| Crystal | Space group | System | Functional | Remark | Result |
|---|---|---|---|---|---|
| molybdenum phosphide (MoP) | #187 | boron trapped by the phosphorus vacancy, 6-fold Mo-coordinated B, relative to the defect-free host, chemical potentials of α-rhombohedral B and pure P | RPBE on rescaled r2SCAN geometries | not checked against measurements | solution energy E_sol excluding zero-point energy 1.03 eV |
| nickel disilicide (NiSi2) | #225 | Cu_Ni defect, rich limits from the elemental reference phases or the onset of spontaneous vacancy formation, neglecting secondary compound phases | optB86b-vdW on r2SCAN geometries | not checked against measurements | solution energy of Cu under Ni-rich conditions, relative to bulk Cu 1.82 eV; solution energy of Cu under Si-rich conditions, relative to bulk Cu 0.84 eV |
| tungsten carbide (WC) | #187 | nitrogen trapped by the tungsten vacancy, N at W vacancy, 5 W and 1 C neighbours, host C displaced off lattice sites, vacancy formation included, N from NH3 releasing H2, elemental W reference | PBEsol on rescaled r2SCAN geometries | not checked against measurements | solution energy E_sol excluding zero-point energy 7.06 eV; energy of dissolution (r2SCAN ZPVE included) 6.66 eV |
| rhodium silicide (RhSi) | #62 | La_Rh defect | r2SCAN meta-GGA | not checked against measurements | La impurity formation energy, referenced to bulk La and bulk Rh 3.46 eV |
| additional Sn atom in carbon-doped oxide (SiCOH) with one methyl per Si atom | - | q = 0, average of the lowest-energy sites of the cells | PBEsol on r2SCAN geometries | not checked against measurements; the glass is a bond-switching model | solution energy with bulk tin as the reference state 2.31 eV; insertion energy relative to an isolated Sn atom -1.25 eV |
| molybdenum mononitride (MoN) | #62 | carbon trapped by the molybdenum vacancy, C with 1 N neighbours, host N displaced off lattice sites, vacancy formation included, C from CH4 releasing H2, removed Mo referenced to the pure element | r2SCAN+rVV10 on rescaled r2SCAN geometries | not checked against measurements; the defect's cell may have distorted, which slightly raises its energy | solution energy E_sol excluding zero-point energy 4.92 eV; energy of dissolution (r2SCAN ZPVE included) 4.38 eV |
| palladium silicide (Pd2Si) | #189 | Pt_Si defect, energetically preferred site among the inequivalent ones | optB86b-vdW on r2SCAN geometries | not checked against measurements | Pt impurity formation energy, referenced to bulk Pt and bulk Si 2.09 eV |
| NbB2 | P6/mmm | F trapped at a vacancy of Nb, F next to 1 B, host B displaced off the lattice sites, including the vacancy's formation, F taken from F2 gas, removed Nb referred to the pure element | RPBE on rescaled r2SCAN geometries | not checked against measurements; the real crystal is probably full of vacancies, unlike this ideal one | solution energy E_sol excluding zero-point energy 1.78 eV; energy of dissolution (r2SCAN ZPVE included) 1.84 eV |
| single Rh interstitial in low-density amorphous SiO2 | - | charge state +2, EF at midgap, averaged over the lowest-energy site of each cell | r2SCAN meta-GGA | not checked against measurements; the glass is a bond-switching model | solution energy with bulk rhodium as the reference state 6.54 eV; insertion energy relative to an isolated Rh atom 1.13 eV |
| Li interstitial in a-W39Si23N38 | - | starting positions at the largest voids, after relaxation, mean over sites | r2SCAN meta-GGA | not checked against measurements; a learned potential made the glass; the glass settled further at some sites | solution energy with bulk lithium as the reference state -1.34 eV |
| Ta2AlC | #194 | Fe_C defect | optB86b-vdW on r2SCAN geometries | not checked against measurements | solution energy of Fe relative to bulk Fe and diamond 5.23 eV |
| TiTaN2 | #141 | H_i defect, favoured interstitial position, H neighbours 2 Ta, 2 Ti, 4 N, H supplied by H2 gas | r2SCAN+rVV10 on rescaled r2SCAN geometries | not checked against measurements; the real crystal is probably full of vacancies, unlike this ideal one | solution energy E_sol excluding zero-point energy 1.94 eV; energy of dissolution (r2SCAN ZPVE included) 2.09 eV |
| interstitial Ta atom in fluorinated silicate glass (SiOF) containing 7% F | - | charge state +1, EF at midgap, averaged over the lowest-energy site of each cell | DD-PBE0 on r2SCAN geometries | not checked against measurements; the glass is a bond-switching model | insertion energy relative to an isolated Ta atom -3.58 eV |
| zirconium diboride (ZrB2) | #191 | vanadium substituting for Zr, rich limits from the elemental reference phases or the onset of spontaneous vacancy formation, neglecting secondary compound phases | optB86b-vdW on r2SCAN geometries | not checked against measurements; may not be converged with the cell's size | solution energy of V under Zr-rich conditions, relative to bulk V 1.89 eV; solution energy of V under B-rich conditions, relative to bulk V -1.27 eV |
| Mo3Al | Pm-3n | Au on Mo's site, rich limits set by the pure elements or spontaneous vacancies, ignoring other compounds | optB86b-vdW on r2SCAN geometries | not checked against measurements | solution energy of Au under Mo-rich conditions, relative to bulk Au 1.73 eV; solution energy of Au under Al-rich conditions, relative to bulk Au 1.43 eV |
| niobium trialuminide (NbAl3) | #139 | nitrogen trapped by the aluminum vacancy, energetically most favorable Al site, N adjacent to 3 Al and 2 Nb, including the cost of creating the vacancy, NH3 as N source with H2 as by-product, elemental Al reference | PBEsol on rescaled r2SCAN geometries | not checked against measurements | solution energy E_sol excluding zero-point energy 2.71 eV; energy of dissolution (r2SCAN ZPVE included) 2.30 eV |